Calculated properties

Formula	Symmetry	Case	Method	Result
MgZnSi	Pmmn	2 + 2 superlattice	PET-OMat-S (machine-learned potential)	bulk modulus 58 GPa
tetragonal Sr2Ag2Pd2ZnGe3	P-4m2, no. 115	1:1 superlattice	DFT-PBEsol	volume 20.1 Å³/atom
tetragonal GeAs	-	-	PET-OMat-S (machine-learned potential)	volume 21.2 Å³/atom
tetragonal Ta4WRu3	P4/mmm, no. 123	-	DFT-r2SCAN	density of states within about 0.4 eV of the Fermi level 0.833 states/eV per atom